Computed values

formula; case; method; result
second transition state in the aqueous cleavage of the Ge-S bond of Ge(OH)3-SGeH3 (a cluster model of sulfur-passivated germanium) by HF; "3 further explicit waters, etchant at 1 mol/L, associative path; at this point: Ge-S breaks and 2 H transfers"; ωB97M-V/SMD//B3LYP-D4; "Ge(central)–S(leaving) Wiberg index 0.51; q_IAO(central Ge) 1.64 e; IAO charge q(S) of the leaving atom -0.38 e"
second transition state in the aqueous cleavage of the Ge-S bond of Ge(OH)3-SGeH3 (a cluster model of sulfur-passivated germanium) by acid hydrolysis with H3O⁺; "3 further explicit waters, etchant at 1 mol/L, associative path; at this point: Ge-S breaks and H transfer"; ωB97M-V/SMD//B3LYP-D4; "Ge(central)–S(leaving) Wiberg index 0.32; q_IAO(central Ge) 1.69 e; IAO charge q(S) of the leaving atom -0.22 e"
second intermediate in the aqueous cleavage of the Ge-S bond of Ge(OH)3-SGeH3 (a cluster model of sulfur-passivated germanium) by HF with H3O⁺; "3 further explicit waters, etchant at 1 mol/L, its parts already together, associative path; at this point: adduct"; ωB97M-V/SMD//B3LYP-D4; "Ge(central)–S(leaving) Wiberg index 0.41; q_IAO(central Ge) 1.70 e; IAO charge q(S) of the leaving atom -0.19 e; Wiberg bond order of the new Ge–F bond 0.55"
the first transition state in the aqueous cleavage of the Ge-S bond of Ge(OH)3-SGeH3 (a cluster model of sulfur-passivated germanium) by H2O2 (keeping its O-O bond); "3 further explicit waters, etchant at 1 mol/L, associative path; at this point: Ge-O forms and 2 H transfers"; ωB97M-V/SMD//B3LYP-D4; "Ge(central)–S(leaving) Wiberg index 0.88; q_IAO(central Ge) 1.48 e; IAO charge q(S) of the leaving atom -0.50 e; Ge-O WBO (bond being formed) 0.46"
first transition state in the aqueous cleavage of the Ge-S bond of Ge(OH)3-SGeH3 (a cluster model of sulfur-passivated germanium) by HF with H3O⁺; "3 further explicit waters, etchant at 1 mol/L, its parts already together, associative path; at this point: Ge-F forms and H transfer"; ωB97M-V/SMD//B3LYP-D4; "Ge(central)–S(leaving) Wiberg index 0.98; q_IAO(central Ge) 1.50 e; IAO charge q(S) of the leaving atom -0.43 e; Ge-F WBO (bond being formed) 0.20"
second intermediate in the aqueous oxidation of the Ge-S bond of GeH2(OH)-SGeH3 (a cluster model of GeS2) by H2O2; "3 further explicit waters, etchant at 1 mol/L, multistep oxidation; at this point: with the bond whole after the oxidant has split"; ωB97M-V/SMD//B3LYP-D4; "Ge(central)–S(leaving) Wiberg index 0.76; q_IAO(central Ge) 0.90 e; IAO charge q(S) of the leaving atom 0.47 e"
second TS in the aqueous Ge-S bond-breaking reaction between HF and the GeH₂(OH)-SGeH₃ cluster model of GeS₂; "3 further explicit waters, etchant at 1 mol/L, associative path; at this point: Ge-S breaks and H transfer"; ωB97M-V/SMD//B3LYP-D4; "Ge(central)–S(leaving) Wiberg index 0.22; q_IAO(central Ge) 1.17 e; IAO charge q(S) of the leaving atom -0.58 e"